DFT results

* amorphous InGaO_x (In/Ga = 3/1), In atom (bonded to 6 O at 2.05 to 2.34 Å), quenched, defect-free, sample ID 5: r2SCAN with semicore states (remark: such values missed their lab check, which had only other elements; a learned potential made the glass) ¹¹⁵In quadrupolar coupling constant C_Q -143 MHz
* amorphous InZnO_x (In/Zn = 5/1), In atom (bonded to 6 O at 2.08 to 2.53 Å), quenched, defect-free, sample ID 6: LAK on r2SCAN geometries (remark: such values missed their lab check, which had only other elements; a learned potential made the glass) ¹¹⁵In quadrupolar coupling constant C_Q 330 MHz